First-principles data

Crystal; Space group; Theory; Result
SrAuZn3; I4mm, tetragonal; optB86b-vdW; DOS within ~0.2 eV of E_F 0.511 states/eV per atom
Sc2AlN3; P-3m1, trigonal; HSE06 hybrid DFT; calculated minimum vertical band gap 3.026 eV